* Pb4MgSe2Te3 in No. 160: DFT-r2SCAN (remark: without LO-TO splitting) highest-frequency Γ mode without LO–TO splitting 210 cm^-1
* Sr2HgO2Cl2 in No. 12, -1% (001) biaxial strain: DFT-r2SCAN (remark: without LO-TO splitting) highest-frequency Γ mode without LO–TO splitting 619 cm^-1
* β-MoGe2 in No. 139: HSEsol (remark: without LO-TO splitting) highest-frequency Γ mode without LO–TO splitting 284 cm^-1
* ordered CdS0.5Se0.25Te0.25 in No. 160, +1.5% axial strain along [1-100] at fixed cross-section: DFT-r2SCAN (remark: without LO-TO splitting) highest-frequency Γ mode without LO–TO splitting 283 cm^-1
* CaIn2Te4 in No. 87: DFT-PBEsol (remark: without LO-TO splitting) highest-frequency Γ mode without LO–TO splitting 189 cm^-1
* TiO in No. 189, -1.6% (10-10) biaxial strain: GFN1-xTB (tight binding) (remark: without LO-TO splitting) highest-frequency Γ mode without LO–TO splitting 490 cm^-1
* BaIn2P2 in No. 166: DFT-PBEsol (remark: without LO-TO splitting) highest-frequency Γ mode without LO–TO splitting 261 cm^-1
* SnGeSiO6 in P312: DFT-HSE06 (remark: without LO-TO splitting) highest-frequency Γ mode without LO–TO splitting 798 cm^-1
* Cd4SnS5 in No. 139: DFT-PBEsol (remark: without LO-TO splitting) highest-frequency Γ mode without LO–TO splitting 262 cm^-1
* CaAg2La in Fm-3m: DFT-r2SCAN (remark: without LO-TO splitting) highest-frequency Γ mode without LO–TO splitting 165 cm^-1
* FeB2 in No. 166: DFT-r2SCAN (remark: without LO-TO splitting) highest-frequency Γ mode without LO–TO splitting 915 cm^-1
* WPtRh in No. 129: DFT-r2SCAN (remark: without LO-TO splitting) highest-frequency Γ mode without LO–TO splitting 235 cm^-1